DFT results

At the r2SCAN+rVV10 level, Y8Pt3Te4Se (R-3m) shows a shear modulus G of 32.4 GPa, a Young's modulus E of 84.4 GPa, a Poisson's ratio of 0.30, a theoretical density of 7.29 g/cm3, a modulus of hydrostatic compression of 70.3 GPa and an elastic anisotropy (universal index) of 0.69.
At the r2SCAN level, ErHg2 (P6/mmm) shows a shear modulus G of 33.7 GPa, a Young's modulus E of 88.4 GPa, a Poisson's ratio of 0.31, a theoretical density of 13.6 g/cm3, a modulus of hydrostatic compression of 74.3 GPa and an elastic anisotropy (universal index) of 0.31.
According to r2SCAN+rVV10, BaSrMgSbP (Cmc2_1) has a shear modulus G of 24.5 GPa, a Young's modulus E of 61.1 GPa, a Poisson's ratio of 0.24, a theoretical density of 4.17 g/cm3, a modulus of hydrostatic compression of 39.3 GPa and an elastic anisotropy (universal index) of 0.48.
According to r2SCAN, Pt3Ge4 (C2/m) has a shear modulus G of 40.8 GPa, a Young's modulus E of 111 GPa, a Poisson's ratio of 0.36, a theoretical density of 11.8 g/cm3, a modulus of hydrostatic compression of 128 GPa and an elastic anisotropy (universal index) of 1.8.
Experiment gives Al2CO (wurtzite, P63mc) a density of 3.09 g/cm³ (X-ray density). At the r2SCAN level, aluminum monoxycarbide (Al2CO) (I-42d) shows a shear modulus G of 88.9 GPa, a Young's modulus E of 227 GPa, a Poisson's ratio of 0.27, a theoretical density of 3.05 g/cm3, a modulus of hydrostatic compression of 166 GPa and an elastic anisotropy (universal index) of 2.1.
At the r2SCAN+rVV10 level, La3IrNSe (P2_1/m) shows a shear modulus G of 24.0 GPa, a Young's modulus E of 62.0 GPa, a Poisson's ratio of 0.29, a theoretical density of 6.97 g/cm3, a modulus of hydrostatic compression of 47.9 GPa and an elastic anisotropy (universal index) of 0.45.
At the r2SCAN level, Zr2CoIr3Si4 (P-4m2) shows a shear modulus G of 63.0 GPa, a Young's modulus E of 172 GPa, a Poisson's ratio of 0.37, a theoretical density of 10.1 g/cm3, a modulus of hydrostatic compression of 212 GPa and an elastic anisotropy (universal index) of 0.49.
According to r2SCAN, Y2PdZn3 (Pmm2) has a shear modulus G of 31.2 GPa, a Young's modulus E of 82.9 GPa, a Poisson's ratio of 0.33, a theoretical density of 6.64 g/cm3, a modulus of hydrostatic compression of 76.4 GPa and an elastic anisotropy (universal index) of 0.27.
At the r2SCAN level, Sr2GdNbO6 (P2_1/c) shows a shear modulus G of 72.8 GPa, a Young's modulus E of 187 GPa, a Poisson's ratio of 0.28, a theoretical density of 6.04 g/cm3, a modulus of hydrostatic compression of 144 GPa and an elastic anisotropy (universal index) of 0.15.
At the r2SCAN level, ordered Ni3Sn0.75Si0.25 (P4/mmm) shows a shear modulus G of 92.5 GPa, a Young's modulus E of 240 GPa, a Poisson's ratio of 0.30, a theoretical density of 9.41 g/cm3, a modulus of hydrostatic compression of 197 GPa and an elastic anisotropy (universal index) of 0.32.
At the r2SCAN level, Y3NiIr2Al3 (P-62m) shows a shear modulus G of 36.5 GPa, a Young's modulus E of 99.4 GPa, a Poisson's ratio of 0.36, a theoretical density of 7.85 g/cm3, a modulus of hydrostatic compression of 119 GPa and an elastic anisotropy (universal index) of 1.1.
According to r2SCAN, ScGaAl (P6_3/mmc) has a shear modulus G of 69.9 GPa, a Young's modulus E of 167 GPa, a Poisson's ratio of 0.20, a theoretical density of 4.44 g/cm3, a modulus of hydrostatic compression of 89.5 GPa and an elastic anisotropy (universal index) of 0.33.